{"formula": "the reactant complex of the gas-phase protolysis Pt(CH3)CpF2 + HF → PtCpF3 + CH4", "case": "singlet", "xc": "ωB97X-D3(BJ)", "r_H–C (bond formed during the reaction) [angstrom]": 3.82, "Mayer bond index of the H-C bond that the reaction creates": 0.00}
{"formula": "activated complex in the gas-phase protolytic reaction between W(CH3)5(OH) and H2O that yields W(CH3)4(OH)2 and CH4", "case": "singlet path", "xc": "ωB97X-D3(BJ)", "r_H–C (forming bond) [angstrom]": 1.39, "Mayer bond order of the incipient H···C bond": 0.42}